First-principles data

At the r2SCAN on HSE06 geometries level, Mg on B's site next to interstitial H in h-BN [P63/mmc] (at the measured lattice, charge +1, spin 1/2, about C1 symmetry, nucleus: B with 3 N at 1.44 to 1.45 Å, 1.44 Å from the atom with the most spin) (remark: in a test radical the isotropic part was over 25% off the all-electron value) shows an a_iso(¹¹B) of -15.2 MHz and a ¹¹B anisotropic hyperfine constant b (A∥ = a + 2b) of 4.50 MHz.